DFT results

At the DFT-PBEsol level, the (100) surface of Cs2NiBr5 in I4mm, no. 107 (film thickness 15.0 Å) shows a net magnetic moment μ of 0.12 Bohr magnetons per atom. At the SOGGA level, Ir5Co4 in I4/mmm (remark: not the ground state) shows a net magnetic moment μ of 0.71 Bohr magnetons per atom. According to HISS, Hf2CoNi6 in C2/m has a net magnetic moment μ of 0.44 Bohr magnetons per atom. At the DFT (r2SCAN) level, a thin (001)-oriented layer of indium vanadate (thickness ≈ 7 Å, Se substituted for the outermost O) shows a net magnetic moment μ of 0.11 Bohr magnetons per atom. At the HISS level, a thin (010)-oriented layer of PtNi2 (thickness ≈ 11 Å, Fe substituted for the outermost Ni) shows a net magnetic moment μ of 1.14 Bohr magnetons per atom. According to DFT-PBEsol, the (110) surface of Ti2FeIr in P4/mmm, no. 123 (film thickness 8.4 Å) has a net magnetic moment μ of 0.00 Bohr magnetons per atom. According to DFT-PBEsol, the (0001) surface of TiCo3 in P63/mmc, no. 194 (film thickness 10.3 Å) has a net magnetic moment μ of 0.70 Bohr magnetons per atom. At the DFT (r2SCAN) level, a thin (110)-oriented layer of ordered W0.5Mo0.5Pt2 (thickness ≈ 8 Å, Fe substituted for the outermost Mo) shows a net magnetic moment μ of 0.35 Bohr magnetons per atom. According to hybrid DFT (HSE06), the (110) surface of CoPt3Cu2 in Pmm2, no. 25 (film thickness 4.3 Å) has a net magnetic moment μ of 0.52 Bohr magnetons per atom. At the PBEsol+SOC level, a thin (111)-oriented layer of molybdenum dioxide (ca. 8 Å thick) (remark: doubtful) shows a net magnetic moment μ of 0.42 Bohr magnetons per atom. At the hybrid DFT (HSE06) level, RhCo2 in P4/nmm, no. 129 shows a net magnetic moment μ of 1.61 Bohr magnetons per atom. At the DFT-PBEsol level, the (100) surface of KNa2CrO4 in I-42m (8.6 Å film) shows a net magnetic moment μ of 0.12 Bohr magnetons per atom. At the DFT-PBEsol level, a thin (110)-oriented layer of V2MoMn (thickness ≈ 8 Å, Fe substituted for the outermost Mn) shows a net magnetic moment μ of 0.10 Bohr magnetons per atom. According to DFT (r2SCAN), Fe3PdPtNi2 in P-1, no. 2 has a net magnetic moment μ of 1.60 Bohr magnetons per atom. According to DFT (LDA), Fe6CoNi in P4/mmm, no. 123 has a net magnetic moment μ of 2.07 Bohr magnetons per atom. At the HISS level, the (101) surface of Fe8Si in I4/mmm, no. 139 (film thickness 6.2 Å) shows a net magnetic moment μ of 2.62 Bohr magnetons per atom.